Calculated properties

gas-phase reaction MoOBr4 + H2 → Mo(O)HBr3 + HBr by PBE0-D3(BJ) (remark: not checked against measurements) → reaction enthalpy ΔH<sub>r</sub> at T = 298 K 39.9 kJ mol⁻¹, molar reaction entropy Δ_rS_m at 298 K and 1 bar 41 J/(mol K)
the reaction cyclo[C(C(C)(CH2))CCC(CH2)CHCH]* → cyclo[C(CC)CCC(CH2)CHCH]* + CH2* on Ru(10-15) by harmonic transition-state theory on r2SCAN+rVV10//rev-vdW-DF2 (remark: the same calculation in rev-vdW-DF2 missed its lab check on barriers) → base-10 logarithm of the forward reaction rate constant in s⁻¹ at 200 °C -1.9, base-10 logarithm of the forward reaction rate constant in s⁻¹ at 300 °C 0.8, base-10 logarithm of the forward reaction rate constant in s⁻¹ at 400 °C 2.6, log10 of the site-normalized backward rate constant in s⁻¹ at unit coverages, 300 °C 1.6
isolated neutral Cr–Au atom pair, lowest state found, V(r)/(Z_1Z_2e²/4πε_0r) by scalar-relativistic r2SCAN (remark: not checked against measurements) → screening function φ(1.3 Å) 0.00195, screening function φ(1.4 Å) 0.00134, screening function φ(1.5 Å) 0.000886, screening function φ(1.6 Å) 0.000561, screening function φ(1.8 Å) 0.000158, screening function φ(2 Å) -5.12e-05
amorphous In-Ga-Zn oxide (In:Ga:Zn = 2:1:2), O atom (bonded to 2 In and 1 Ga; 1.52 Å from the defect) at interstitial H (charge +1; as a hydroxyl; nearest metals Ga at 2.3 Å, Ga at 2.3 Å, Zn at 2.7 Å, In at 2.8 Å and Zn at 3.0 Å) by HSE06 on r2SCAN geometries (remark: such values missed their lab check; a learned potential made the glass) → ¹⁷O C_Q 4.02 MHz
cubic indium monoantimonide (InSb) (F-43m), 1/2[110](001) slip, cut between adjacent atomic planes with a spacing of 1.64 Å by HSE06 on r2SCAN geometries (remark: not checked against measurements; the cell has little or no gap) → unstable stacking energy, atoms relaxed only perpendicular to the fault plane 1312 mJ/m²
Mg-doped polar orthorhombic ZrO<sub>2</sub> (Pca2₁) with Mg on 3.12% of cation sites and charge-compensating vacancies on 1.56% of O sites, zero external stress, one Zr<sub>31</sub>MgO<sub>63</sub> SQS supercell, one domain, index 1 for the long axis and 3 for the polar axis, pointing along P relative to fluorite by r2SCAN+rVV10 (remark: not checked against measurements) → second-order elastic constant C44 81 GPa, second-order elastic constant C55 80 GPa, second-order elastic constant C66 115 GPa
amorphous indium gallium zinc oxide with an atomic ratio of In:Ga:Zn = 2:2:1, Ga atom (bonded to 4 O at 1.83 to 1.88 Å), pristine, quenched model 5 by HSE06 on r2SCAN geometries (remark: such values missed their lab check; a learned potential made the glass) → nuclear quadrupole coupling constant C_Q of ⁷¹Ga 19.9 MHz
an extra Cu atom in amorphous Na2Si2O5, charge 0, mean over cells by DFT-r2SCAN (remark: a learned potential made the glass; charge or spin leaves the guest in some cells) → Bader charge of Cu at the start of migration 0.25 e, initial-state total magnetic moment for migration 1 μ_B, nearest-neighbor distance of Cu in the initial state of migration 1.90 Å, E<sub>strain</sub>(IS) of the amorphous host, migration 0.85 eV